Computed values

## (111) face of silicon with one OH grafted onto each outermost silicon atom, band of the Si-O stretch of OH bonded to Si (the higher in wavenumber of 2 such; one mode per cell) at the reacting site before the step O-H* + HfCl4 → O-HfCl3* + HCl, 1.2 nm² per periodic cell
rev-vdW-DF2 results
remark: not checked against measurements; an idealized termination
out-of-plane IR intensity per cell: 270 km/mol

## hydroxylated (101) face of α-cristobalite SiO<sub>2</sub> with 4.9 OH nm⁻² present as single silanols, band of the Si-O stretch of OH bonded to Si (2 modes per cell) at the reacting site after the step Ge-O-H* + Hf(NMe2)4 → Ge-O-Hf(NMe2)3* + HNMe2 (earlier: GeCl4 binds at O-H and loses Cl as HCl, then H2O replaces the grafted group's Cl with OH, releasing HCl (three times)), 1.6 nm² per periodic cell
r²SCAN+rVV10 results
remark: not checked against measurements; the product may have lower forms
out-of-plane IR intensity per cell: 25 km/mol

## bare monoclinic ZrO2(-111), band of the symmetric C-H stretch of CH3 bonded to N (one mode per cell) at the reacting site after the step SiMe3(NMe2) → SiMe3* + NMe2*, 1.3 nm² cell
GGA-PBEsol results
remark: not checked against measurements; the product may have lower forms
out-of-plane IR intensity per cell: 23 km/mol

## Ru(0001), with a quarter layer of O in hcp hollows (2×2), band of the umbrella of CH3 bonded to C (mixed with the scissor of CH2 bonded to C and two Ru; 2 modes per cell) at the reacting site after the step ZnEt2 → ZnEt* + Et*, 1.0 nm² per periodic cell
rev-vdW-DF2 results
remark: not checked against measurements; the product may have lower forms
out-of-plane IR intensity per cell: 3.0 km/mol

## a-HfO<sub>2</sub> (6.7 OH/nm²), band of the bend of OH bonded to two Hf (the 2nd highest in wavenumber of 6 such; 2 modes per cell), 1.2 nm² per periodic cell
r²SCAN+rVV10 results
remark: not checked against measurements; one small patch, and a learned potential made the glass
out-of-plane IR intensity per cell: 15 km/mol

## β-Si<sub>3</sub>N<sub>4</sub>(10-10) surface terminated with 4.5 NH<sub>2</sub> and 4.5 NH per nm², band of the umbrella of CH3 bonded to N (6 modes per cell) at the reacting site after the step N-H* + Hf(NMe2)4 → N-Hf(NMe2)3* + HNMe2, 1.3 nm² per periodic cell
r²SCAN+rVV10 results
remark: not checked against measurements; the product may have lower forms
out-of-plane IR intensity per cell: 2.7 km/mol

## a-InGaZnO<sub>4</sub> (6.9 OH/nm²), band of the O-H stretch of hydrogen-bonded OH bonded to two Zn (one mode per cell) at the reacting site after the step O-H* + O-WF5* → (O)2WF4* + HF (earlier: WF6 binds at O-H and loses F as HF), 1.2 nm² per periodic cell
GGA-PBEsol results
remark: not checked against measurements; one small patch, and a learned potential made the glass; the product may have lower forms; rough, from few k-points
IR band intensity per simulation cell (sum over both field directions parallel to the surface): 700 km/mol

## bare Mo(110) surface, band of the Ti-Cl stretch of Cl bonded to Mo and Ti (one mode per cell) at the reacting site after the step TiCl3* → TiCl2* + Cl* (earlier: TiCl4 dissociates at its bond to Cl), 1.1 nm² per periodic cell
GGA-PBEsol results
remark: not checked against measurements; the product may have lower forms
out-of-plane IR intensity per cell: 1.8 km/mol